DFT results

MFM capacitor at 0 V (ferroelectric: Pca21 Hf0.5Zr0.5O2 (111), both electrodes: Mo (111)), 6 cation layers, ordered cation arrangement, mismatch taken up by straining the bcc Mo, abrupt interfaces, no domain walls, P = 0 taken at cubic fluorite by TASK on r2SCAN+rVV10 geometries (remark: not checked against measurements; the electrode is strained by up to 7.2%) -> electric field in the film perpendicular to the interfaces (positive in the polarisation direction) 2.5 MV/cm